Simulation summary

Compound & Symmetry & Case & Method & Remark & Result \\
\hline
rhombohedral MnPtO2 & R-3m & - & DFT (PBEsol) & doubtful & Fermi-surface average of v_F 3.780 10⁵ m/s \\
ordered W0.5Mo0.5S1.5Se0.5 & - & freestanding sheet, uniaxial ΔL/L_0 = +2% along the in-plane direction orthogonal to a shortest lattice vector & optB86b-vdW & doubtful & ionization potential (IP) 6.03 eV \\